Calculated properties

IrCoGa2 (space group No. 225), neutral H interstitial, 32-site supercell, all Δμ = 0 relative to the elemental phases by GGA-PBEsol → E_f 0.99 eV